cubic Zn4SeS3 in P-43m, cubic, Cu_i defect, chemically ordered alloy by DFT-r2SCAN => shortest Cu–S bond length, q = -1 2.28 Å